{"compound": "CoNi5", "space_group": "C2/m", "method": "DFT (PBEsol)", "lattice constant a [Å]": 4.241, "lattice constant b [Å]": 7.341, "lattice constant c [Å]": 4.243, "density [g/cm³]": 9.402, "mean distance to the nearest neighbour [Å]": 2.441, "β of the conventional cell [°]": 109.6}
{"compound": "Ag5Si", "space_group": "Amm2", "method": "r2SCAN meta-GGA", "lattice constant a [Å]": 4.684, "lattice constant b [Å]": 2.864, "lattice constant c [Å]": 15.13, "density [g/cm³]": 9.286, "mean distance to the nearest neighbour [Å]": 2.853}
{"compound": "IF5", "space_group": "Cmc21", "system": "+2% biaxial strain in the (001) plane", "method": "HSE06+D3", "lattice constant a [Å]": 6.787, "lattice constant b [Å]": 7.313, "lattice constant c [Å]": 8.446, "density [g/cm³]": 3.516, "mean distance to the nearest neighbour [Å]": 1.863, "shortest distance from F to its first shell of neighbours [Å]": 1.817, "measured": "unstrained IF5 (C2/c): density 3.75 g/cm³ (273 K)"}
{"compound": "As₂Cu₂KNaRb₂", "space_group": "Pm, no. 6", "method": "HSE06 hybrid DFT", "lattice constant a [Å]": 6.326, "lattice constant b [Å]": 5.819, "lattice constant c [Å]": 6.445, "density [g/cm³]": 3.674, "mean distance to the nearest neighbour [Å]": 2.844, "β of the conventional cell [°]": 103.7}